According to HSE06, Sc replacing Si in α-quartz SiO2 [No. 154] (charge 0, spin 1/2, about C1 symmetry, nucleus: Si with 4 O at 1.60 to 1.63 Å, 4.17 Å from the atom with the most spin) (remark: HSE06, which gave the structure, may spread the hole too far) has an atomic spin population (Voronoi partitioning) of 0.000 electrons. According to HSE06, Mn at a substitutional site in diamond cubic Si [No. 227] (charge 0, spin 3/2, about C3v symmetry, nucleus: Si with 4 Si at 2.35 to 2.37 Å, 3.84 Å from the atom with the most spin, mean of 6 alike) (remark: may be spin-contaminated) has an atomic spin population (Voronoi partitioning) of -0.019 electrons, a local s-channel spin population (PAW-sphere projection) of 0.001 electrons, a PAW-sphere p spin population of the atom of -0.006 electrons and a d contribution to the site's PAW-sphere spin magnetisation of -0.002 electrons. According to r2SCAN on HSE06 geometries, interstitial W in monoclinic HfO2 [P21/c] (charge -1, spin 1/2, about C1 symmetry, nucleus: O with 3 Hf at 2.13 to 2.21 Å and 1 W at 2.14 Å, 2.14 Å from the atom with the most spin) has an atomic spin population (Voronoi partitioning) of 0.034 electrons. According to DD-PBE0 on HSE06 geometries, a P self-interstitial in zinc-blende GaP [No. 216] (charge 0, spin 1/2, about Cs symmetry, nucleus: Ga with 4 P at 2.24 to 2.40 Å, 2.24 Å from the atom with the most spin) has an atomic spin population (Voronoi partitioning) of 0.012 electrons. According to DD-PBE0 on HSE06 geometries, a vacancy of Ga in zinc-blende GaAs [F-43m] (charge -1, spin 1, about C3v symmetry, nucleus: Ga with 4 As at 2.43 to 2.48 Å, 4.58 Å from the atom with the most spin, mean of 3 alike) (remark: probably depends on the cell's size) has an atomic spin population (Voronoi partitioning) of 0.007 electrons. At the r2SCAN on HSE06 geometries level, a pair made of P replacing Si and O in an interstitial position in 4H-SiC (4H polytype, charge 0, spin 1/2, on the hexagonal site of Si, about Cs symmetry, nucleus: C with 1 P at 1.81 Å and 3 Si at 1.90 Å, 1.81 Å from the atom with the most spin, mean of 2 alike) (remark: this charge is never the stable one) shows an atomic spin population (Voronoi partitioning) of 0.054 electrons. At the PBEsol on HSE06 geometries level, Al on Ga's site next to Zn on Ga's site in InGaZnO4 [P2/m] (Ga and Zn ordered in rows, charge 0, spin 1/2, about Cs symmetry, nucleus: In with 6 O at 2.15 to 2.23 Å, 4.42 Å from the atom with the most spin, mean of 2 alike) shows an atomic spin population (Voronoi partitioning) of 0.000 electrons. At the HSE06 level, a pair made of C replacing N and an O vacancy defect in Si2N2O [No. 36] (charge 0, spin 1/2, about C1 symmetry, nucleus: Si with 3 N at 1.74 to 1.76 Å, 3.9 Å from the atom with the most spin) shows an atomic spin population (Voronoi partitioning) of 0.021 electrons, a local s-channel spin population (PAW-sphere projection) of 0.004 electrons, a PAW-sphere p spin population of the atom of 0.007 electrons and a d contribution to the site's PAW-sphere spin magnetisation of 0.001 electrons.